Computed values

rutile tin dioxide (P4<sub>2</sub>/mnm), silicon atom occupying a tin lattice site (Si<sub>Sn</sub>), charge +1, spin 1/2, about C2v symmetry, nucleus: Sn with 6 O at 2.06 to 2.09 Å, 4.87 Å from the atom with the most spin, mean of 4 alike by PBEsol on HSE06 geometries (remark: the isotropic part lacks core polarization) -> isotropic ¹¹⁹Sn hyperfine coupling constant A<sub>iso</sub> 17.5 MHz, ¹¹⁹Sn dipolar hyperfine coupling T (A∥ = a<sub>iso</sub> + 2T) -0.26 MHz